First-principles data

compound  case  theory  remark  result
Pd at the Σ7 symmetric tilt grain boundary with [0001] tilt axis and (21-30) boundary plane in hcp Ru  one solute atom per 0.61 nm²  RPBE  only its sign in r2SCAN was checked against measurements; the host has moments that may be an artifact  Rice-Wang change in cleavage work per impurity atom (negative when embrittling), impurity left in place on cleavage -0.24 eV
Mn substituting for Co at the coincidence interface of Si-terminated CoSi2(111) with Ru(0001)  one solute atom per 0.86 nm², matched at 7:13 surface cells, rotated by 5.2°, Ru strained by 2% and 2%  PBEsol  the same calculation in r2SCAN missed its lab check; an idealized interface, with no sites tried inside the Ru; the conductor would break within itself first  change in ideal work of separation per segregant atom, Rice-Wang thermodynamic model, segregant on the CoSi2 fracture surface (negative if embrittling) 0.73 eV
Sb substituting for Si at the coincidence interface of C54 TiSi2(001) with Ti-terminated TiN(111)  one solute atom per 1.38 nm², matched at 7:19 surface cells, rotated by 4.2°, TiN strained by -3.1% and -3.6%, with a the shortest axis and c the longest  RPBE  the same calculation in r2SCAN missed its lab check; an idealized interface, with no sites tried inside the TiN; the host has moments that may be an artifact; the interface was relaxed in a higher electronic state; the conductor would break within itself first  change in ideal work of separation per segregant atom, Rice-Wang thermodynamic model, segregant on the TiSi2 fracture surface (negative if embrittling) -1.02 eV
Ni segregated at the Σ3 (112)[1-10] symmetric tilt grain boundary in fcc Rh  one solute atom per 0.71 nm²  r2SCAN  only its sign was checked against measurements  Rice-Wang strengthening energy per solute atom (positive = strengthening, negative = embrittling), solute in its most stable site on either fracture surface -0.17 eV; Δ(2γ_int), solute at its most stable site on either fracture surface -0.04 J m-2